We ran SevenNet-0 (machine-learned potential) on SnGeSi2O8 (Pm) and found that its arithmetic mean of the Voigt and Reuss shear moduli is 131.8 GPa, its Hill-averaged Young's modulus is 335.3 GPa, its ω_max(Γ) of the simulation cell is 861.1 cm^-1, its mixing energy relative to SnSiO4 and GeSiO4 in the Pmn21 structure is 12.32 meV per atom, its νH is 0.272 and its polycrystalline P-wave velocity is 8.790 km/s.
We ran DFT (PBEsol) on FePt(11-20) (R-3m) (5.4 Å thick layer) and found that its surface energy γ is 2.3 J/m2.
We ran HSE06 hybrid DFT on AlAs2In2Sb (Imm2) and found that its calculated min. direct gap is 0.774 eV.
In the lab, SeSn (Pnma) shows a smallest direct gap of 1.3 eV. When orthorhombic SeSn (Pnma) is calculated with rev-vdW-DF2, the calculated min. direct gap is 0.766 eV.
When MnP2Ru (Pmc21) is calculated with MACE-MPA-0 (machine-learned potential) (remark: without LO-TO splitting), the highest phonon wavenumber at q = 0 (without LO–TO splitting) is 367 cm^-1.
When a freestanding sheet of O4WZn (C2/c) (1-layer-thick film) is calculated with optB86b-vdW, the VBM depth below vacuum is 7.8 eV.
We ran HSE03 on AlCdInO4 (Imma) and found that its calculated widest gap in the density of states around EF is 2.775 eV and its calculated ε(lowest unoccupied) − ε(highest occupied) is 2.775 eV.
When undoped LuVO4 (I41/amd) is measured, the band gap is 3.8 eV (single crystal). When a neutral V vacancy in scheelite-type LuVO4 (I41/a) (24-atom cell) is calculated with AM05, the calculated widest gap in the density of states around EF is 1.307 eV and the calculated ε(lowest unoccupied) − ε(highest occupied) is 0.000 eV.
When a neutral Hf vacancy (site 3 of 3) in Hf3Zr (Pmm2) (32-atom cell) is calculated with DFT (PBEsol), the average DOS within approximately ±0.4 eV of the Fermi level is 0.950 states/eV per atom.
We ran SevenNet-l3i5 (machine-learned potential) on a neutral F interstitial (F_i) in GaIn3Se4 (P3m1) (32-atom supercell, elemental reference states) (remark: doubtful: it includes the strain energy of another functional's geometry) and found that its ΔEf is -2.5 eV.
Experiment gives MoN (phase not stated) a work function of 5.33 eV (capacitor top electrode material). When the (110) surface of MoN (I4/mmm) (6.0 Å film) is calculated with DFT (PBE), the E_vac − EF is 3.8 eV.
We ran DFT-LDA on a neutral As-site vacancy (VAs) (site 2 of 3) in Al3As3GaP (R3m) (supercell size: 32 atoms) (remark: doubtful) and found that its M_tot per cell is 0.000 μB and its highest spin magnetic moment among all atomic sites is 0.000 μB.